Calculated properties

We ran r²SCAN on Fe$_3$IrO$_6$ [Pc] and found that its E$_{form}$ is -1.40 eV atom⁻¹.